| Formula | Case | Theory | Remark | Result |
|---|---|---|---|---|
| 2H-MoTe₂ (space group P63/mmc) doped with 1.6×10²¹ cm⁻³ rhenium occupying 12.5% of the molybdenum sites | bulk layered host, neutral dopants in periodic supercell geometry, lattice held at undoped r2SCAN+rVV10 values, site sym. mm2, w/o SOC | LAK on r2SCAN+rVV10 geometries | not checked against measurements; another form is close in energy, and other methods may prefer it | net magnetic moment per dopant 1 μB; on-site magnetic moment of rhenium 0.58 μB; magnetic moment on the neighbours of Re -0.08 μB |
| Te-doped AlN (P63mc, 2.78% of N sites substituted, 1.3×10²¹ cm⁻³) | periodic charge-neutral dopants, lattice of the undoped crystal from r2SCAN, site point group m, no spin-orbit coupling | r²SCAN | not checked against measurements | net magnetic moment per dopant 1 μB; on-site magnetic moment of tellurium 0.00 μB; magnetic moment on the neighbours of Te 0.14 μB |